Relaxed structures from a DFT study of these cases:
- HfCl4 adsorbed on a full inhibitor layer of pyridine (bound by pyridine → C5H4N* + ½ H2; 4.2 per nm²) on bare Pt(111)
- the reaction HfCl4 → HfCl3* + Cl* at a full inhibitor layer of pyridine (bound by pyridine → C5H4N* + ½ H2; 4.2 per nm²) on bare Pt(111)
- HfCl4 adsorbed on a full inhibitor layer of pyridine (bound by pyridine → C5H4N* + ½ H2; 4.2 per nm²), less one molecule per cell, on bare Pt(111)
- the reaction HfCl4 → HfCl3* + Cl* at a full inhibitor layer of pyridine (bound by pyridine → C5H4N* + ½ H2; 4.2 per nm²), less one molecule per cell, on bare Pt(111)

They can include metastable forms and reference structures, such as a clean host or a free molecule. Learned potentials proposed many of the starting structures, and made any amorphous part.

A slab (C35Cl4H28HfN7Pt100), relaxed in r2SCAN+rVV10 with the first 50 atoms held:
175
Lattice="13.878 0 0 -6.939 12.0187 0 0 0 30" pbc="T T F"
Pt 0 1.602 6
Pt 2.776 1.602 6
Pt 5.551 1.602 6
Pt 8.327 1.602 6
Pt 11.102 1.602 6
Pt -1.388 4.006 6
Pt 1.388 4.006 6
Pt 4.163 4.006 6
Pt 6.939 4.006 6
Pt 9.715 4.006 6
Pt -2.776 6.41 6
Pt 0 6.41 6
Pt 2.776 6.41 6
Pt 5.551 6.41 6
Pt 8.327 6.41 6
Pt -4.163 8.814 6
Pt -1.388 8.814 6
Pt 1.388 8.814 6
Pt 4.163 8.814 6
Pt 6.939 8.814 6
Pt -5.551 11.217 6
Pt -2.776 11.217 6
Pt 0 11.217 6
Pt 2.776 11.217 6
Pt 5.551 11.217 6
Pt 1.388 0.801 8.266
Pt 4.163 0.801 8.266
Pt 6.939 0.801 8.266
Pt 9.715 0.801 8.266
Pt 12.49 0.801 8.266
Pt 0 3.205 8.266
Pt 2.776 3.205 8.266
Pt 5.551 3.205 8.266
Pt 8.327 3.205 8.266
Pt 11.102 3.205 8.266
Pt -1.388 5.609 8.266
Pt 1.388 5.609 8.266
Pt 4.163 5.609 8.266
Pt 6.939 5.609 8.266
Pt 9.715 5.609 8.266
Pt -2.776 8.012 8.266
Pt 0 8.012 8.266
Pt 2.776 8.012 8.266
Pt 5.551 8.012 8.266
Pt 8.327 8.012 8.266
Pt -4.163 10.416 8.266
Pt -1.388 10.416 8.266
Pt 1.388 10.416 8.266
Pt 4.163 10.416 8.266
Pt 6.939 10.416 8.266
Pt 8.335 0.019 10.488
Pt 11.114 0.004 10.533
Pt 1.397 2.385 10.494
Pt 4.201 2.399 10.521
Pt 0.015 4.819 10.508
Pt 2.824 4.793 10.505
Pt 11.098 4.81 10.516
Pt 1.399 7.184 10.502
Pt 6.953 7.179 10.489
Pt -5.513 9.62 10.495
Pt -2.775 9.614 10.49
Pt 0.016 9.589 10.492
Pt 5.537 9.61 10.486
Pt -1.392 12 10.519
Pt 6.916 11.997 10.543
Pt 2.809 0.048 10.595
Pt 6.996 2.408 10.618
Pt 9.722 2.443 10.586
Pt 12.463 2.379 10.564
Pt 5.56 4.772 10.573
Pt 8.339 4.808 10.55
Pt -4.165 7.226 10.631
Pt -1.399 7.155 10.556
Pt 4.212 7.216 10.555
Pt 2.759 9.558 10.555
Pt 1.393 4.005 12.729
Pt 2.848 6.378 12.745
Pt -1.379 8.769 12.7
Pt 6.98 8.829 12.683
Pt 2.776 11.167 12.715
Pt 5.575 1.497 12.803
Pt 0.071 1.604 12.814
Pt -1.291 3.982 12.767
Pt -5.555 11.212 12.773
Pt 0.016 11.171 12.763
Pt 2.808 1.508 12.903
Pt 11.196 1.615 12.9
Pt 6.959 3.817 12.879
Pt 4.181 3.966 12.893
Pt 9.756 3.994 12.89
Pt -2.736 6.371 12.923
Pt 0.074 6.385 12.931
Pt 5.565 6.44 12.881
Pt 8.274 6.445 12.878
Pt -4.149 8.779 12.915
Pt 1.402 8.812 12.858
Pt 4.173 8.809 12.915
Pt -2.725 11.157 12.915
Pt 5.617 11.201 12.883
Pt 8.363 1.495 12.957
C 6.995 6.045 14.471
C 9.127 1.144 14.729
C 3.525 3.565 14.68
N 6.914 4.691 14.697
C 4.578 9.366 14.746
N 10.467 1.363 14.793
N 2.911 2.348 14.792
N 10.113 4.647 14.832
C -3.052 5.794 14.763
C 0.53 6.976 14.751
N 0.971 8.257 14.777
N -3.83 9.48 14.824
N 5.372 10.463 14.8
C -3.022 10.562 14.754
H 6.934 7.957 15.458
C 6.896 6.885 15.612
H 4.003 5.4 15.685
H 7.386 0.585 15.845
H 1.691 1.06 15.826
C 3.501 4.445 15.78
H 1.457 9.973 15.805
C 8.447 0.796 15.905
C 11.137 1.34 15.949
H 12.192 1.58 15.885
C 2.199 2.016 15.867
H 6.605 3.081 15.926
C 6.697 4.159 15.897
H 0.096 5.253 15.943
C -2.65 6.424 15.94
H -2.078 7.338 15.872
H 3.603 7.839 15.884
H 9.002 8.106 15.945
C 4.245 8.709 15.934
C 1.14 8.943 15.912
C 5.953 10.855 15.942
C -2.508 11.11 15.932
H 6.642 11.687 15.864
H -1.843 11.959 15.861
H 9.15 3.228 15.972
C 9.756 4.12 16.007
C 0.395 6.293 15.963
C -4.22 8.963 15.995
C 2.759 4.127 16.893
C 6.722 6.341 16.868
C 2.091 2.888 16.957
C 6.613 4.956 17.026
C 9.138 0.737 17.107
C 10.499 1.03 17.138
C 0.938 8.327 17.136
C 4.774 9.154 17.133
C 5.673 10.218 17.138
C 10.132 4.705 17.202
C -2.994 5.873 17.164
C 0.597 6.976 17.154
C -3.757 9.482 17.189
C -2.866 10.552 17.15
H 1.286 2.73 17.672
H 2.667 4.833 17.709
H 6.655 6.996 17.73
Cl 5.19 1.83 17.894
H 8.61 0.48 18.02
H 6.455 4.499 17.993
H 1.074 8.893 18.048
H 6.144 10.56 18.048
H 11.066 1.014 18.06
H 9.823 4.251 18.134
H -2.682 6.36 18.082
H 0.466 6.461 18.1
H 4.52 8.648 18.058
H -4.078 9.044 18.125
H -2.442 10.94 18.073
Cl 1.298 0.193 18.587
Hf 3.156 1.571 19.025
Cl 2.561 3.445 20.26
Cl 4.013 0.246 20.739

A slab (C35Cl4H28HfN7Pt100), relaxed in r2SCAN+rVV10 with the first 50 atoms held:
175
Lattice="13.878 0 0 -6.939 12.0187 0 0 0 30" pbc="T T F"
Pt 0 1.602 6
Pt 2.776 1.602 6
Pt 5.551 1.602 6
Pt 8.327 1.602 6
Pt 11.102 1.602 6
Pt -1.388 4.006 6
Pt 1.388 4.006 6
Pt 4.163 4.006 6
Pt 6.939 4.006 6
Pt 9.715 4.006 6
Pt -2.776 6.41 6
Pt 0 6.41 6
Pt 2.776 6.41 6
Pt 5.551 6.41 6
Pt 8.327 6.41 6
Pt -4.163 8.814 6
Pt -1.388 8.814 6
Pt 1.388 8.814 6
Pt 4.163 8.814 6
Pt 6.939 8.814 6
Pt -5.551 11.217 6
Pt -2.776 11.217 6
Pt 0 11.217 6
Pt 2.776 11.217 6
Pt 5.551 11.217 6
Pt 1.388 0.801 8.266
Pt 4.163 0.801 8.266
Pt 6.939 0.801 8.266
Pt 9.715 0.801 8.266
Pt 12.49 0.801 8.266
Pt 0 3.205 8.266
Pt 2.776 3.205 8.266
Pt 5.551 3.205 8.266
Pt 8.327 3.205 8.266
Pt 11.102 3.205 8.266
Pt -1.388 5.609 8.266
Pt 1.388 5.609 8.266
Pt 4.163 5.609 8.266
Pt 6.939 5.609 8.266
Pt 9.715 5.609 8.266
Pt -2.776 8.012 8.266
Pt 0 8.012 8.266
Pt 2.776 8.012 8.266
Pt 5.551 8.012 8.266
Pt 8.327 8.012 8.266
Pt -4.163 10.416 8.266
Pt -1.388 10.416 8.266
Pt 1.388 10.416 8.266
Pt 4.163 10.416 8.266
Pt 6.939 10.416 8.266
Pt 0.031 0.005 10.506
Pt 4.166 2.367 10.535
Pt -2.745 4.786 10.507
Pt 2.79 4.759 10.497
Pt 5.554 4.751 10.501
Pt 8.348 4.825 10.536
Pt -1.379 7.137 10.513
Pt 1.384 7.206 10.474
Pt 4.176 7.226 10.459
Pt 6.973 7.231 10.503
Pt -5.499 9.638 10.528
Pt -2.775 9.613 10.481
Pt 0.008 9.624 10.47
Pt 2.739 9.627 10.544
Pt 5.55 9.625 10.485
Pt -1.39 12.013 10.501
Pt 8.381 0.029 10.591
Pt 11.073 0.027 10.557
Pt 12.465 2.348 10.587
Pt 1.378 2.385 10.556
Pt 6.991 2.414 10.607
Pt 9.726 2.459 10.616
Pt 0.062 4.779 10.57
Pt 2.775 0.028 10.698
Pt -4.162 7.225 10.655
Pt 2.83 6.403 12.668
Pt 5.505 6.384 12.692
Pt 6.957 8.745 12.71
Pt -1.336 8.752 12.655
Pt 5.543 11.274 12.687
Pt 5.585 1.537 12.805
Pt -1.271 3.953 12.77
Pt 4.171 3.986 12.85
Pt 1.363 8.826 12.807
Pt 4.188 8.768 12.779
Pt 0.035 11.21 12.752
Pt 6.92 3.906 12.87
Pt 9.74 4.054 12.895
Pt -2.648 6.347 12.862
Pt 0.123 6.344 12.908
Pt 8.261 6.414 12.916
Pt -4.045 8.718 12.948
Pt -2.666 11.138 12.9
Pt -5.521 11.185 12.915
Pt 2.858 1.443 13.003
Pt 8.347 1.537 12.966
Pt 0.012 1.578 12.951
Pt 1.454 3.966 12.951
Pt 2.837 11.134 12.997
Pt 11.116 1.664 13.051
C 2.745 3.716 14.495
N 6.985 4.711 14.742
C -2.892 5.806 14.719
C 7.471 5.976 14.674
C 0.554 6.97 14.719
N 0.841 8.288 14.74
C 3.986 9.129 14.678
C -2.618 10.422 14.715
C 8.906 1.487 14.826
N 10.142 4.761 14.828
Cl 7.332 9.88 14.759
N 2.902 2.374 14.882
N -3.471 9.389 14.876
N 3.378 10.308 14.901
N 10.243 1.684 14.962
H 2.878 5.744 15.222
Hf 0.818 1.085 15.332
C 3.041 4.706 15.478
H 4.85 7.365 15.52
H -1.11 11.638 15.602
C 4.383 8.316 15.741
H 7.044 1.206 15.834
H 6.127 3.184 15.799
C 7.428 6.756 15.832
H -1.721 7.243 15.76
H 7.691 7.799 15.767
H 0.93 10.054 15.782
C -1.84 10.862 15.788
C 6.531 4.18 15.877
H 0.335 5.2 15.893
C 0.509 6.265 15.918
C -2.386 6.404 15.864
C 0.841 8.983 15.88
C 8.105 1.371 15.968
C 3.678 2.079 15.972
H 8.922 3.624 16.017
C 9.686 4.379 16.02
H 3.986 1.051 16.061
C -3.682 8.872 16.088
C 10.78 1.915 16.164
H 11.801 2.256 16.188
H -4.401 8.072 16.151
C 3.192 10.731 16.155
Cl 12.822 0.008 16.327
H 2.689 11.668 16.273
Cl 0.3 2.978 16.688
C 3.536 4.348 16.704
C 3.913 3.012 16.94
Cl -4.87 11.803 16.919
C 7.01 6.205 17.031
C 4.195 8.758 17.039
C -2.018 10.292 17.036
C 6.572 4.888 17.065
C -2.776 5.948 17.113
C 0.637 6.952 17.115
C 0.74 8.338 17.101
C 8.68 1.486 17.231
C 10.155 4.943 17.195
C -2.979 9.305 17.198
C 10.032 1.773 17.331
C 3.592 9.99 17.25
H 3.708 5.112 17.455
H 4.405 2.708 17.855
H 7.016 6.811 17.931
H 4.515 8.146 17.875
H -1.43 10.633 17.881
H 6.229 4.421 17.979
H -2.369 6.406 18.008
H 0.771 8.919 18.013
H 8.067 1.38 18.121
H 9.773 4.584 18.141
H 0.603 6.406 18.052
H -3.188 8.865 18.163
H 3.436 10.393 18.243
H 10.524 1.927 18.282

A slab (C35Cl4H28HfN7Pt100), relaxed in r2SCAN+rVV10 with the first 50 atoms held:
175
Lattice="13.878 0 0 -6.939 12.0187 0 0 0 30" pbc="T T F"
Pt 0 1.602 6
Pt 2.776 1.602 6
Pt 5.551 1.602 6
Pt 8.327 1.602 6
Pt 11.102 1.602 6
Pt -1.388 4.006 6
Pt 1.388 4.006 6
Pt 4.163 4.006 6
Pt 6.939 4.006 6
Pt 9.715 4.006 6
Pt -2.776 6.41 6
Pt 0 6.41 6
Pt 2.776 6.41 6
Pt 5.551 6.41 6
Pt 8.327 6.41 6
Pt -4.163 8.814 6
Pt -1.388 8.814 6
Pt 1.388 8.814 6
Pt 4.163 8.814 6
Pt 6.939 8.814 6
Pt -5.551 11.217 6
Pt -2.776 11.217 6
Pt 0 11.217 6
Pt 2.776 11.217 6
Pt 5.551 11.217 6
Pt 1.388 0.801 8.266
Pt 4.163 0.801 8.266
Pt 6.939 0.801 8.266
Pt 9.715 0.801 8.266
Pt 12.49 0.801 8.266
Pt 0 3.205 8.266
Pt 2.776 3.205 8.266
Pt 5.551 3.205 8.266
Pt 8.327 3.205 8.266
Pt 11.102 3.205 8.266
Pt -1.388 5.609 8.266
Pt 1.388 5.609 8.266
Pt 4.163 5.609 8.266
Pt 6.939 5.609 8.266
Pt 9.715 5.609 8.266
Pt -2.776 8.012 8.266
Pt 0 8.012 8.266
Pt 2.776 8.012 8.266
Pt 5.551 8.012 8.266
Pt 8.327 8.012 8.266
Pt -4.163 10.416 8.266
Pt -1.388 10.416 8.266
Pt 1.388 10.416 8.266
Pt 4.163 10.416 8.266
Pt 6.939 10.416 8.266
Pt 5.565 0.017 10.512
Pt 8.341 0.02 10.485
Pt 11.115 0.003 10.53
Pt 1.396 2.398 10.48
Pt 4.209 2.394 10.544
Pt 12.457 2.397 10.536
Pt -0.006 4.847 10.502
Pt 2.818 4.795 10.496
Pt 8.311 4.777 10.543
Pt 11.083 4.815 10.506
Pt 1.389 7.188 10.507
Pt 6.938 7.17 10.484
Pt -5.507 9.608 10.5
Pt -2.763 9.61 10.49
Pt 0 9.575 10.511
Pt 5.531 9.61 10.477
Pt 6.927 11.995 10.533
Pt 2.815 0.044 10.606
Pt 9.704 2.435 10.572
Pt 5.557 4.765 10.578
Pt -1.411 7.193 10.6
Pt 4.202 7.216 10.558
Pt 9.699 7.191 10.593
Pt 2.756 9.559 10.55
Pt 6.975 2.389 10.7
Pt 1.347 4.055 12.708
Pt 2.828 6.395 12.748
Pt 6.947 8.826 12.67
Pt 0.021 11.174 12.722
Pt 2.766 11.16 12.721
Pt 0.029 1.611 12.766
Pt -1.327 3.997 12.755
Pt 8.25 6.407 12.842
Pt -1.447 8.794 12.846
Pt -5.562 11.199 12.796
Pt 2.728 1.536 12.894
Pt 5.504 1.472 12.929
Pt 11.185 1.619 12.859
Pt 6.927 3.798 12.942
Pt 4.158 3.984 12.865
Pt 9.702 3.961 12.872
Pt -2.776 6.336 12.918
Pt 5.545 6.437 12.887
Pt -4.233 8.751 12.856
Pt 1.404 8.81 12.856
Pt 4.178 8.815 12.937
Pt -2.784 11.134 12.884
Pt 5.595 11.207 12.857
Pt 8.367 1.478 13.004
Pt 0.034 6.433 12.955
C 6.978 6.069 14.463
C -2.371 9.773 14.501
C 3.417 3.704 14.633
C 9.215 1.075 14.748
N 6.895 4.726 14.743
N -3.563 9.136 14.74
N 10.543 1.363 14.767
N 2.679 2.49 14.781
N 10.068 4.573 14.809
C -3.063 5.697 14.751
C 0.541 7.018 14.77
N 1.083 8.257 14.785
C 4.642 9.381 14.761
N 5.4 10.503 14.776
H 0.673 1.949 15.221
Cl 5.346 1.241 15.363
H 7.017 8.02 15.361
H -0.626 10.585 15.444
C 1.472 2.631 15.491
C 6.965 6.957 15.567
C -1.569 10.087 15.62
H 12.293 1.688 15.788
C 3.499 4.5 15.77
H 4.199 5.326 15.797
H 1.801 9.899 15.799
H 6.694 11.766 15.764
C 8.613 0.671 15.948
C 11.259 1.384 15.894
H 9.092 3.149 15.931
C -2.601 6.266 15.932
H -1.988 7.15 15.878
C 1.391 8.902 15.913
C 6.023 10.927 15.881
H 7.562 0.422 15.951
C 9.726 4.02 15.976
C 6.754 4.251 15.978
H -0.038 5.357 15.972
C 0.375 6.354 15.985
H 3.805 7.817 15.956
H 8.939 8.322 16.029
C 4.4 8.719 15.966
C -3.987 8.827 15.959
H 6.654 3.178 16.079
Cl -4.592 11.807 16.275
C 1.477 3.449 16.599
Hf 3.363 1.833 16.903
C 2.635 4.233 16.86
C 6.864 6.47 16.855
C -1.995 9.76 16.894
C 9.353 0.655 17.122
C 10.69 1.04 17.107
C 6.742 5.099 17.074
C -2.924 5.689 17.15
C 1.204 8.294 17.142
C -3.223 9.131 17.076
C 4.97 9.198 17.138
C 5.826 10.293 17.095
C 10.156 4.554 17.178
C 0.705 6.996 17.17
H 0.645 3.43 17.289
H 6.867 7.161 17.691
H -1.376 10.013 17.748
H 2.728 4.775 17.79
H 11.291 1.068 18.006
H 1.461 8.828 18.047
H 6.342 10.662 17.972
H 8.874 0.369 18.051
H 9.857 4.081 18.104
H 6.635 4.675 18.063
H -2.562 6.135 18.071
H 0.562 6.485 18.117
H 4.782 8.685 18.075
H -3.602 8.892 18.06
Cl 5.271 2.153 18.361
Cl 2.092 1.64 18.973

A slab (C30Cl4H24HfN6Pt100), relaxed in r2SCAN+rVV10 with the first 50 atoms held:
165
Lattice="13.878 0 0 -6.939 12.0187 0 0 0 27.5" pbc="T T F"
Pt 0 1.602 6
Pt 2.776 1.602 6
Pt 5.551 1.602 6
Pt 8.327 1.602 6
Pt 11.102 1.602 6
Pt -1.388 4.006 6
Pt 1.388 4.006 6
Pt 4.163 4.006 6
Pt 6.939 4.006 6
Pt 9.715 4.006 6
Pt -2.776 6.41 6
Pt 0 6.41 6
Pt 2.776 6.41 6
Pt 5.551 6.41 6
Pt 8.327 6.41 6
Pt -4.163 8.814 6
Pt -1.388 8.814 6
Pt 1.388 8.814 6
Pt 4.163 8.814 6
Pt 6.939 8.814 6
Pt -5.551 11.217 6
Pt -2.776 11.217 6
Pt 0 11.217 6
Pt 2.776 11.217 6
Pt 5.551 11.217 6
Pt 1.388 0.801 8.266
Pt 4.163 0.801 8.266
Pt 6.939 0.801 8.266
Pt 9.715 0.801 8.266
Pt 12.49 0.801 8.266
Pt 0 3.205 8.266
Pt 2.776 3.205 8.266
Pt 5.551 3.205 8.266
Pt 8.327 3.205 8.266
Pt 11.102 3.205 8.266
Pt -1.388 5.609 8.266
Pt 1.388 5.609 8.266
Pt 4.163 5.609 8.266
Pt 6.939 5.609 8.266
Pt 9.715 5.609 8.266
Pt -2.776 8.012 8.266
Pt 0 8.012 8.266
Pt 2.776 8.012 8.266
Pt 5.551 8.012 8.266
Pt 8.327 8.012 8.266
Pt -4.163 10.416 8.266
Pt -1.388 10.416 8.266
Pt 1.388 10.416 8.266
Pt 4.163 10.416 8.266
Pt 6.939 10.416 8.266
Pt 8.328 0.015 10.502
Pt 1.397 2.399 10.5
Pt 4.197 2.41 10.524
Pt 9.721 2.397 10.515
Pt -2.769 4.807 10.484
Pt 0.02 4.83 10.52
Pt 2.819 4.8 10.513
Pt 8.319 4.819 10.516
Pt -1.373 7.18 10.504
Pt 1.419 7.189 10.513
Pt 6.938 7.182 10.513
Pt -5.517 9.625 10.508
Pt -2.777 9.62 10.484
Pt 0.032 9.601 10.493
Pt 5.545 9.609 10.496
Pt -1.397 12.003 10.526
Pt 4.185 12.016 10.541
Pt 6.927 12.004 10.545
Pt 2.806 0.051 10.591
Pt 6.988 2.417 10.613
Pt 12.474 2.388 10.557
Pt 5.547 4.78 10.59
Pt 4.218 7.215 10.577
Pt 9.688 7.229 10.593
Pt 2.773 9.557 10.572
Pt 1.369 4.028 12.743
Pt 9.756 4.036 12.73
Pt -1.377 8.773 12.676
Pt 6.999 8.826 12.699
Pt 2.78 11.183 12.726
Pt 5.575 1.514 12.797
Pt 0.056 1.63 12.81
Pt -1.344 4.027 12.798
Pt -2.757 6.372 12.789
Pt 2.847 6.383 12.765
Pt -5.542 11.211 12.784
Pt 0.018 11.174 12.769
Pt 2.8 1.526 12.883
Pt 8.374 1.525 12.944
Pt 11.183 1.662 12.868
Pt 6.971 3.834 12.885
Pt 4.164 3.984 12.918
Pt 0.031 6.398 12.92
Pt 5.598 6.436 12.926
Pt 8.333 6.421 12.912
Pt -4.117 8.763 12.906
Pt 1.427 8.805 12.876
Pt -2.735 11.167 12.928
Pt 5.618 11.227 12.868
Pt 4.201 8.814 12.953
C 7.061 6.034 14.501
C 9.129 1.333 14.727
C 3.521 3.511 14.717
N 6.969 4.679 14.723
C 0.301 7.058 14.749
N 10.472 1.558 14.779
N 2.944 2.288 14.775
N 0.904 8.269 14.78
N -3.674 9.363 14.818
C 4.615 9.422 14.769
C -2.997 10.532 14.764
N 5.366 10.551 14.789
H 7.077 7.947 15.493
C 7.007 6.876 15.644
H 1.977 0.804 15.821
H 12.201 1.838 15.849
H 3.996 5.281 15.827
H 1.539 9.933 15.815
H 6.557 11.887 15.8
H 4.927 0.037 15.897
H 7.402 0.773 15.867
C 8.452 1.032 15.923
C 11.143 1.615 15.926
C 2.415 1.791 15.901
C 6.792 4.147 15.929
C 3.556 4.293 15.879
H -0.546 5.483 15.924
H -4.408 7.766 15.899
C 1.075 8.959 15.915
C 5.916 11.022 15.915
H 6.691 3.069 15.965
Cl 10.127 4.734 15.972
C -0.09 6.464 15.953
H 3.707 7.896 15.967
C -3.896 8.718 15.97
C 4.316 8.791 15.982
C -2.545 11.115 15.951
C 6.864 6.33 16.903
C 9.134 1.059 17.12
C 10.498 1.403 17.144
C 2.442 2.523 17.072
C 3.015 3.795 17.052
C 6.751 4.944 17.062
C 0.102 7.152 17.14
C 0.677 8.423 17.125
C 5.667 10.415 17.133
C -3.47 9.258 17.17
C 4.833 9.299 17.163
C -2.791 10.475 17.156
H 6.835 6.982 17.77
H 8.624 0.828 18.047
H 11.086 1.291 18.048
H 2.007 2.111 17.972
H 3.028 4.399 17.953
H 6.623 4.488 18.034
H 0.82 8.992 18.034
H 6.118 10.815 18.032
Hf 10.692 4.079 18.105
H -0.209 6.704 18.077
H -3.657 8.721 18.089
H 4.611 8.808 18.105
H -2.446 10.917 18.084
Cl -0.949 3.42 18.298
Cl -2.997 6.169 19.109
Cl 9.141 3.192 19.624

A slab (C30Cl4H24HfN6Pt100), relaxed in r2SCAN+rVV10 with the first 50 atoms held:
165
Lattice="13.878 0 0 -6.939 12.0187 0 0 0 27.5" pbc="T T F"
Pt 0 1.602 6
Pt 2.776 1.602 6
Pt 5.551 1.602 6
Pt 8.327 1.602 6
Pt 11.102 1.602 6
Pt -1.388 4.006 6
Pt 1.388 4.006 6
Pt 4.163 4.006 6
Pt 6.939 4.006 6
Pt 9.715 4.006 6
Pt -2.776 6.41 6
Pt 0 6.41 6
Pt 2.776 6.41 6
Pt 5.551 6.41 6
Pt 8.327 6.41 6
Pt -4.163 8.814 6
Pt -1.388 8.814 6
Pt 1.388 8.814 6
Pt 4.163 8.814 6
Pt 6.939 8.814 6
Pt -5.551 11.217 6
Pt -2.776 11.217 6
Pt 0 11.217 6
Pt 2.776 11.217 6
Pt 5.551 11.217 6
Pt 1.388 0.801 8.266
Pt 4.163 0.801 8.266
Pt 6.939 0.801 8.266
Pt 9.715 0.801 8.266
Pt 12.49 0.801 8.266
Pt 0 3.205 8.266
Pt 2.776 3.205 8.266
Pt 5.551 3.205 8.266
Pt 8.327 3.205 8.266
Pt 11.102 3.205 8.266
Pt -1.388 5.609 8.266
Pt 1.388 5.609 8.266
Pt 4.163 5.609 8.266
Pt 6.939 5.609 8.266
Pt 9.715 5.609 8.266
Pt -2.776 8.012 8.266
Pt 0 8.012 8.266
Pt 2.776 8.012 8.266
Pt 5.551 8.012 8.266
Pt 8.327 8.012 8.266
Pt -4.163 10.416 8.266
Pt -1.388 10.416 8.266
Pt 1.388 10.416 8.266
Pt 4.163 10.416 8.266
Pt 6.939 10.416 8.266
Pt 8.328 0.009 10.493
Pt 1.397 2.398 10.502
Pt 4.197 2.411 10.523
Pt 9.719 2.398 10.516
Pt -2.772 4.807 10.486
Pt 0.019 4.829 10.52
Pt 2.823 4.797 10.516
Pt 8.32 4.82 10.521
Pt -1.376 7.179 10.502
Pt 1.421 7.183 10.515
Pt 6.939 7.185 10.514
Pt -5.519 9.628 10.506
Pt -2.778 9.621 10.483
Pt 0.032 9.594 10.493
Pt 5.541 9.61 10.496
Pt -1.395 12.005 10.521
Pt 4.181 12.017 10.542
Pt 6.922 12.007 10.546
Pt 2.805 0.052 10.592
Pt 6.988 2.423 10.62
Pt 12.47 2.389 10.559
Pt 5.553 4.782 10.593
Pt 4.221 7.211 10.583
Pt 9.688 7.234 10.589
Pt 2.771 9.548 10.573
Pt 1.37 4.029 12.743
Pt 9.749 4.037 12.737
Pt -1.384 8.772 12.674
Pt 6.992 8.834 12.693
Pt 2.779 11.174 12.719
Pt 5.578 1.508 12.793
Pt 0.049 1.636 12.809
Pt -1.349 4.032 12.796
Pt -2.77 6.377 12.788
Pt 2.851 6.374 12.768
Pt -5.549 11.22 12.781
Pt 0.018 11.164 12.761
Pt 2.798 1.534 12.887
Pt 8.371 1.509 12.932
Pt 11.172 1.674 12.877
Pt 6.983 3.82 12.914
Pt 4.177 3.979 12.918
Pt 0.023 6.396 12.918
Pt 5.609 6.421 12.937
Pt 8.336 6.424 12.914
Pt -4.126 8.772 12.909
Pt 1.431 8.791 12.884
Pt -2.738 11.169 12.921
Pt 5.61 11.232 12.873
Pt 4.201 8.805 12.956
C 7.019 6.061 14.463
C 9.133 1.25 14.721
C 3.589 3.49 14.729
C 0.219 7.087 14.746
N 10.452 1.547 14.784
N 2.972 2.286 14.781
N 6.999 4.692 14.753
N 0.872 8.27 14.785
N -3.683 9.381 14.82
C 4.593 9.43 14.772
C -2.988 10.538 14.759
N 5.358 10.55 14.792
H 6.953 8.013 15.392
C 6.96 6.948 15.589
H 7.442 0.524 15.818
H 1.988 0.816 15.831
H 1.528 9.925 15.823
H 6.562 11.873 15.803
H 4.974 0.028 15.879
C 8.481 0.826 15.885
C 11.125 1.583 15.938
C 2.463 1.786 15.914
H 12.156 1.907 15.875
C 3.697 4.244 15.905
H 4.17 5.217 15.857
H -0.813 5.601 15.899
C -0.291 6.548 15.932
H -4.451 7.809 15.913
C 1.011 8.977 15.914
C 5.917 11.011 15.918
C -2.512 11.114 15.94
C 6.925 4.21 15.974
H 3.652 7.925 15.969
C -3.912 8.746 15.977
C 4.277 8.809 15.985
H 6.874 3.129 16.065
Cl 10.085 4.941 16.061
C 6.875 6.457 16.86
C 9.184 0.785 17.078
C 10.511 1.209 17.12
C 2.557 2.491 17.099
C 3.18 3.739 17.086
C 6.922 5.054 17.105
C -0.146 7.261 17.112
C 0.508 8.494 17.107
C 5.663 10.404 17.134
C -2.753 10.479 17.147
C -3.456 9.276 17.17
C 4.805 9.307 17.166
H 6.779 7.143 17.693
H 8.695 0.451 17.984
H 11.068 1.239 18.047
H 2.139 2.075 18.006
H 3.251 4.32 17.999
H 6.542 4.649 18.038
H -0.555 6.86 18.033
H 0.623 9.078 18.01
H 6.12 10.795 18.033
H -3.649 8.747 18.093
H 4.572 8.823 18.108
H -2.386 10.913 18.07
Hf 9.283 4.714 18.245
Cl 11.398 4.19 19.139
Cl 8.136 2.947 19.306
Cl 8.932 6.69 19.431
